Simulation summary

[r2SCAN] LaSi2P2N7 in Pmn21: V/N = 12 Å³ per atom